Computed values

1. gaseous SiCpF2, name: (cyclopentadienyl)difluorosilicon: binary-encounter-Bethe (BEB) theory on G0W0 levels//ωB97X-D3(BJ) (remark: not checked against measurements) incident electron energy at maximum ionization cross section 80 eV
2. gaseous BeF2, name: beryllium difluoride: binary-encounter-Bethe (BEB) theory on G0W0 levels//ωB97X-D3(BJ) (remark: not checked against measurements) incident electron energy at maximum ionization cross section 111 eV
3. gaseous GeMeCl, name: chloro(methyl)germanium: binary-encounter-Bethe (BEB) theory on G0W0 levels//ωB97X-D3(BJ) (remark: not checked against measurements) incident electron energy at maximum ionization cross section 62 eV
4. gaseous GaCl(PH3), name: chloro(phosphine)gallium: binary-encounter-Bethe (BEB) theory on G0W0 levels//ωB97X-D3(BJ) (remark: not checked against measurements) incident electron energy at maximum ionization cross section 62 eV
5. gaseous Si(NMe2)2(OH), name: bis(dimethylamido)(hydroxo)silicon: binary-encounter-Bethe (BEB) theory on G0W0 levels//ωB97X-D3(BJ) (remark: not checked against measurements) incident electron energy at maximum ionization cross section 74 eV
6. gaseous B2Br4, name: diboron tetrabromide: binary-encounter-Bethe (BEB) theory on G0W0 levels//ωB97X-D3(BJ) (remark: not checked against measurements) incident electron energy at maximum ionization cross section 62 eV
7. gaseous AlH2(SMe), name: dihydrido(methanethiolato)aluminium: binary-encounter-Bethe (BEB) theory on G0W0 levels//ωB97X-D3(BJ) (remark: not checked against measurements) incident electron energy at maximum ionization cross section 60 eV
8. gaseous B(NH2)(NHtBu)2, name: aminobis(tert-butylamino)borane: binary-encounter-Bethe (BEB) theory on G0W0 levels//ωB97X-D3(BJ) (remark: not checked against measurements) incident electron energy at maximum ionization cross section 74 eV
9. gaseous MgH(vinyl), name: hydrido(vinyl)magnesium: binary-encounter-Bethe (BEB) theory on G0W0 levels//ωB97X-D3(BJ) (remark: not checked against measurements) incident electron energy at maximum ionization cross section 60 eV
10. gaseous NF3, name: nitrogen trifluoride: binary-encounter-Bethe (BEB) theory on G0W0 levels//ωB97X-D3(BJ) (remark: not checked against measurements) incident electron energy at maximum ionization cross section 120 eV
11. gaseous CF2I, name: difluoroiodomethyl radical: binary-encounter-Bethe (BEB) theory on G0W0 levels//ωB97X-D3(BJ) (remark: not checked against measurements) incident electron energy at maximum ionization cross section 78 eV
12. gaseous SiCpCl, name: chloro(cyclopentadienyl)silicon: binary-encounter-Bethe (BEB) theory on G0W0 levels//ωB97X-D3(BJ) (remark: not checked against measurements) incident electron energy at maximum ionization cross section 66 eV
13. gaseous Li(dmae), name: (2-dimethylaminoethoxo)lithium: binary-encounter-Bethe (BEB) theory on G0W0 levels//ωB97X-D3(BJ) (remark: not checked against measurements) incident electron energy at maximum ionization cross section 74 eV
14. gaseous BCl3(OH2), name: aquatrichloroboron: binary-encounter-Bethe (BEB) theory on G0W0 levels//ωB97X-D3(BJ) (remark: not checked against measurements) incident electron energy at maximum ionization cross section 71 eV
15. gaseous Si(OMe)3(dmp), name: (3-dimethylaminopropyl)trimethoxysilane: binary-encounter-Bethe (BEB) theory on Hartree-Fock orbitals with an ωB97M-V threshold (remark: not checked against measurements) incident electron energy at maximum ionization cross section 80 eV
16. gaseous SbI2, name: antimony diiodide: binary-encounter-Bethe (BEB) theory on G0W0 levels//ωB97X-D3(BJ) (remark: not checked against measurements) incident electron energy at maximum ionization cross section 50 eV
17. gaseous SiH2(SMe2), name: (dimethyl sulfide)dihydridosilicon: binary-encounter-Bethe (BEB) theory on G0W0 levels//ωB97X-D3(BJ) (remark: not checked against measurements) incident electron energy at maximum ionization cross section 60 eV
18. gaseous ZnEt(OSiH3), name: ethyl(siloxo)zinc: binary-encounter-Bethe (BEB) theory on G0W0 levels//ωB97X-D3(BJ) (remark: not checked against measurements) incident electron energy at maximum ionization cross section 80 eV
19. gaseous SiH3(NMe2), name: (dimethylamino)silane: binary-encounter-Bethe (BEB) theory on G0W0 levels//ωB97X-D3(BJ) (remark: not checked against measurements) incident electron energy at maximum ionization cross section 70 eV
20. gaseous CS, name: carbon monosulfide: binary-encounter-Bethe (BEB) theory on G0W0 levels//ωB97X-D3(BJ) (remark: not checked against measurements) incident electron energy at maximum ionization cross section 69 eV
21. gaseous AsEt3, name: triethylarsine: binary-encounter-Bethe (BEB) theory on G0W0 levels//ωB97X-D3(BJ) (remark: not checked against measurements) incident electron energy at maximum ionization cross section 68 eV
22. gaseous Mg(SH)2, name: bis(sulfanyl)magnesium: binary-encounter-Bethe (BEB) theory on G0W0 levels//ωB97X-D3(BJ) (remark: not checked against measurements) incident electron energy at maximum ionization cross section 56 eV
23. gaseous Zn(SiH3), name: (silyl)zinc: binary-encounter-Bethe (BEB) theory on G0W0 levels//ωB97X-D3(BJ) (remark: not checked against measurements) incident electron energy at maximum ionization cross section 59 eV
24. gaseous SnF3Cl, name: chlorotrifluorotin: binary-encounter-Bethe (BEB) theory on G0W0 levels//ωB97X-D3(BJ) (remark: not checked against measurements) incident electron energy at maximum ionization cross section 94 eV